Relaxed structures from a DFT study of Hf on Si's site next to a vacancy of N in Si3N4 (P63/m); on the N site with 3 Si at 1.73 Å

They can include metastable forms, forms that only their symmetry keeps from distorting, and reference structures, such as a clean host or a free molecule. Many lattices were held, and may come from another functional. Learned potentials proposed many of the starting structures, and made any amorphous part.

A supercell with the defect (1 Hf, 95 N and 71 Si atoms, charge +3), relaxed in r2SCAN:
167
Lattice="0 -13.173 0 11.4082 -6.5865 0 -3.8027 6.5865 11.6245" pbc="T T T"
Si 11.166 -17.11 0.725
N 8.514 -15.233 0.727
Si 6.29 -14.313 0.725
Si 10.039 -14.307 0.728
Si 1.673 -13.725 0.727
N 5.341 -12.93 0.725
N 1.325 -11.377 0.726
N 8.96 -11.218 0.728
Si 7.397 -10.478 0.726
N -0.019 -8.814 0.729
N 7.607 -8.772 0.72
N 4.82 -8.735 0.727
Si 1.576 -8.118 0.729
Si 9.194 -8.114 0.724
Si 6.23 -7.728 0.724
N 1.389 -6.401 0.729
N 9.045 -6.389 0.726
N 5.25 -4.542 0.726
Hf 3.56 -3.45 0.728
N 1.024 -2.126 0.727
N 10.378 -17.58 2.183
Si 7.882 -15.91 2.239
N 6.32 -15.102 2.201
N 9.999 -13.382 2.186
N 2.324 -13.315 2.21
Si 5.204 -11.967 2.206
Si 9.796 -11.658 2.182
Si 2.234 -11.564 2.241
N 3.819 -10.954 2.155
N 6.598 -10.974 2.187
Si 4.021 -9.222 2.179
N 2.402 -8.598 2.178
N 10.04 -8.551 2.178
N 6.198 -6.786 2.176
Si 1.35 -5.465 2.191
Si 8.998 -5.461 2.19
Si 6.022 -5.072 2.178
N -0.014 -4.402 2.161
N 2.706 -4.401 2.241
N 7.626 -4.413 2.19
Si 0.181 -2.707 2.218
N 3.802 -2.212 3.382
Si 5.391 -14.667 3.61
N 5.188 -12.956 3.618
N 8.981 -11.205 3.636
Si -0.227 -10.486 3.647
Si 7.406 -10.484 3.645
N -0.002 -8.782 3.641
N 7.608 -8.774 3.628
N 4.814 -8.746 3.633
Si 1.588 -8.121 3.647
Si 9.198 -8.106 3.644
Si 6.226 -7.734 3.634
N 1.401 -6.401 3.641
N 9.026 -6.386 3.642
N 5.184 -4.608 3.628
N 1.012 -2.182 3.634
Si 2.401 -1.169 3.618
N 8.658 -15.363 3.657
Si 10.043 -14.32 3.651
N 1.371 -11.166 3.655
Si 3.586 -3.953 3.65
Si 5.185 -12.009 5.091
Si 2.217 -11.658 5.096
N 3.802 -10.976 5.073
N 6.587 -10.997 5.082
Si 4.009 -9.255 5.087
N 2.42 -8.564 5.098
N -1.399 -6.792 5.099
N 6.197 -6.789 5.084
Si 1.382 -5.437 5.088
Si 8.985 -5.432 5.094
Si -1.587 -5.069 5.088
Si 6.016 -5.07 5.092
N 0.005 -4.393 5.081
N 2.787 -4.408 5.099
N 7.604 -4.387 5.087
Si 0.204 -2.678 5.101
Si 7.81 -2.675 5.095
N -1.376 -1.977 5.089
N 6.213 -1.968 5.055
N 2.411 -0.221 5.061
N -1.022 2.177 5.09
N 8.614 -15.336 6.54
N 5.209 -12.968 6.531
N 1.376 -11.217 6.539
N 8.98 -11.216 6.537
Si -0.204 -10.506 6.534
Si 7.397 -10.501 6.536
N 4.811 -8.753 6.536
N 7.602 -8.785 6.537
Si 1.591 -8.103 6.55
Si 9.193 -8.107 6.541
Si -1.383 -7.744 6.549
Si 6.223 -7.741 6.535
N 1.413 -6.381 6.543
N 9.015 -6.382 6.542
N 5.184 -4.612 6.541
Si 3.601 -3.917 6.544
N 1.02 -2.175 6.541
N 3.803 -2.198 6.483
Si 5.392 -1.516 6.524
Si 2.421 -1.16 6.531
N 0 -8.786 6.593
Si 5.183 -12.02 7.984
N 3.8 -10.977 7.992
N 6.583 -11.002 7.984
Si 4.009 -9.263 7.979
N 2.41 -8.558 8.02
N -1.389 -6.806 8.018
N 6.198 -6.787 7.986
Si 1.384 -5.422 7.983
Si -1.587 -5.069 7.979
Si 6.018 -5.066 7.99
N 0.001 -4.39 8.003
N 2.787 -4.408 7.994
N 7.611 -4.39 8.005
Si 0.208 -2.668 7.992
Si 7.807 -2.676 7.98
N -1.376 -1.974 7.99
N 6.225 -1.975 7.977
N 2.401 -0.209 7.983
Si -2.422 1.15 7.992
Si 2.215 1.511 7.988
N -1.017 2.181 7.981
Si 7.377 -10.483 9.425
N 4.856 -8.779 9.42
N 7.603 -8.779 9.448
Si 6.239 -7.731 9.429
N -2.433 -4.578 9.42
N 5.181 -4.614 9.445
Si 3.604 -3.901 9.432
N 1.013 -2.161 9.446
N 3.805 -2.189 9.43
Si -2.214 -1.532 9.437
Si 5.393 -1.52 9.427
Si 2.423 -1.15 9.437
N -2.402 0.188 9.442
N 5.221 0.199 9.435
N 1.381 1.973 9.448
Si -0.216 2.633 9.428
N -2.792 4.408 9.445
Si 1.591 -8.081 9.464
Si -1.4 -7.756 9.46
N 1.39 -6.369 9.456
N 0.001 -8.799 9.693
Si 4.08 -9.324 10.839
Si -1.57 -4.978 10.834
N -1.096 2.187 10.838
Si 5.197 -12.048 10.887
N 3.825 -11 10.891
N 6.576 -10.994 10.891
N 2.518 -8.516 10.874
N 6.194 -6.794 10.896
N -1.478 -6.729 10.868
Si 1.402 -5.381 10.869
Si 5.994 -5.071 10.898
N 0.016 -4.368 10.922
N 2.796 -4.388 10.889
N 7.591 -4.401 10.924
Si 7.786 -2.706 10.861
Si 0.218 -2.636 10.901
N -1.4 -2.011 10.906
N 6.236 -1.964 10.893
N 2.397 -0.201 10.895
Si -2.453 1.123 10.891
Si 2.222 1.514 10.899
